* B2 CsI: DFT (LDA) TO(Γ) frequency 68.3 cm^-1 [experiment: zone-centre TO phonon = 62 cm⁻¹ (infrared reflectivity oscillator fit)]
* rock-salt AgBr (space group Fm-3m, no. 225): vdW-DF-cx TO(Γ) frequency 90.8 cm^-1 [experiment: zone-centre TO phonon = 80 cm⁻¹ (infrared reflectivity oscillator fit)]
* KI (space group Fm-3m, no. 225): B3LYP TO(Γ) frequency 83.2 cm^-1 [experiment: zone-centre TO phonon = 101 cm⁻¹ (rock-salt, single crystal, from assignment of second-order Raman spectra)]
* B1 PbSe: rVV10 TO(Γ) frequency 41.5 cm^-1 [experiment: zone-centre TO phonon = 5.5 meV (rock-salt)]
* Mg3Al2Si3O12 (space group Ia-3d, no. 230): BLYP (remark: the highest polar mode's) TO(Γ) frequency 914 cm^-1
* zinc-blende CdTe (space group F-43m): PET-MAD, harmonic, on a structure that the potential relaxed and DFT didn't TO(Γ) frequency 132 cm^-1 [experiment: zone-centre TO phonon = 140 cm⁻¹ (zincblende, 300 K, FIR reflectivity and Raman)]
* GaSb: B3LYP TO(Γ) frequency 213 cm^-1 [experiment: zone-centre TO phonon = 6.92 THz (cubic)]
* rock-salt CrN (space group Fm-3m): DFT-r2SCAN TO(Γ) frequency 382 cm^-1
* cubic BaZrO3: revPBE+D3 (remark: the highest polar mode's) TO(Γ) frequency 491 cm^-1
* inverse spinel MgFe2O4 (space group Imma, no. 74): r²SCAN+D4 (remark: the highest polar mode's) TO(Γ) frequency 675 cm^-1
* zinc-blende ZnSe (space group F-43m): AM05 TO(Γ) frequency 205 cm^-1 [experiment: zone-centre TO phonon = 206 cm⁻¹ (zincblende, 300 K)]
* CdSiP2 (space group I-42d, no. 122): BLYP (remark: the highest polar mode's) TO(Γ) frequency 426 cm^-1
* cubic SrTiO3 (space group Pm-3m): HSE06+D3 (remark: the highest polar mode's) TO(Γ) frequency 563 cm^-1
* zinc-blende InAs (space group F-43m): MS2 TO(Γ) frequency 209 cm^-1 [experiment: zone-centre TO phonon = 217 cm⁻¹ (300 K)]
* Ge: optB88-vdW TO(Γ) frequency 272 cm^-1, LO(Γ) frequency 272 cm^-1 [experiment: zone-centre TO phonon = 300.7 cm⁻¹ (TO and LO equal, Raman), zone-centre LO phonon = 38 meV (n-type and p-type, same value, electron tunneling spectroscopy)]
* wurtzite CdS (space group P63mc, no. 186): B3LYP (remark: the highest polar mode's) TO(Γ) frequency 217 cm^-1 [experiment: zone-centre TO phonon = 6.9 THz]
* ZnTe: B3LYP TO(Γ) frequency 161 cm^-1 [experiment: zone-centre TO phonon = 177 cm⁻¹ (sphalerite)]
* NiO (space group Fm-3m): DFT-HSE06 TO(Γ) frequency 381 cm^-1 [experiment: zone-centre TO phonon = 401 cm⁻¹ (298 K, infrared absorption)]
* rock-salt NaBr (space group Fm-3m, no. 225): HSEsol TO(Γ) frequency 137 cm^-1 [experiment: zone-centre TO phonon = 137 cm⁻¹ (NaCl type, infrared absorption)]
* ferroelectric NaNO2: revPBE (remark: the highest polar mode's) TO(Γ) frequency 1300 cm^-1
* rutile MnF2: DFT-HSE06 (remark: the highest polar mode's) TO(Γ) frequency 343 cm^-1
* InSb: PET-OMat, harmonic, on a structure that the potential relaxed and DFT didn't TO(Γ) frequency 161 cm^-1 [experiment: zone-centre TO phonon = 185 cm⁻¹ (zincblende, k = 0)]
* gamma-CuBr (space group F-43m): DFT (LDA) TO(Γ) frequency 159 cm^-1 [experiment: zone-centre TO phonon = 127 cm⁻¹]
* delafossite CuGaO2 (space group R-3m, no. 166): RPBE (remark: the highest polar mode's) TO(Γ) frequency 560 cm^-1